formula & symmetry & system & theory & remark & ΔE_sub [eV] \\
\hline
CdAlAsSe & R3m & Sn substituting for Al, 1 in 7 & LDA & doubtful: it includes the strain energy of another functional's geometry & 1.72 \\
tetragonal Hf₂Ge & I4/mcm & Re_Hf, substituted fraction x = 1/16 & SOGGA11 & doubtful: it includes the strain energy of another functional's geometry & 1.51 \\
cubic La₄PoTe₃ & Pm3̄m & Sn_Po, substituted fraction x = 1/4 & LDA & doubtful & 0.61 \\
orthorhombic La₂Cu₄ZnSi₃ & C222 & As_Si (4-fold site), substituted fraction x = 1/9 & PBEsol & - & -0.29 \\
tetragonal ordered Sn₀.₃₇₅Si₀.₆₂₅ & I4̄2m & In_Sn (site 2 of 2), substituted fraction x = 1/15 & optB88-vdW & doubtful: it includes the strain energy of another functional's geometry & 0.35 \\
tetragonal Hg₂GeSe₄ & I4̄ & Li_Hg (site 2 of 2), substituted fraction x = 1/10 & N12 & doubtful: it includes the strain energy of another functional's geometry & -0.53 \\
Na3Ca3InP4 & P63mc & Sr substituting for Na, 1 in 12 & r2SCAN & - & -0.01 \\
rhombohedral AuGaS₂ & R3̄m & As_S, substituted fraction x = 1/14 & MACE-MPA-0 (machine-learned potential) & - & 1.26 \\
D022 TaAl₃ & - & Pt_Al (site 2 of 2), substituted fraction x = 1/27 & TM & doubtful: it includes the strain energy of another functional's geometry & -0.78 \\
beta-GaSe & - & Co_Se, substituted fraction x = 1/16 & rVV10 & - & 3.66 \\
AlB2-type YSi₂ & - & Li_Si, substituted fraction x = 1/16 & TM & doubtful: it includes the strain energy of another functional's geometry & -0.81 \\
rhombohedral K₄ZnAsP & R3m & Cs_K (next to 3 As, 6 K and 1 P), substituted fraction x = 1/16 & PBEsol & - & 0.10 \\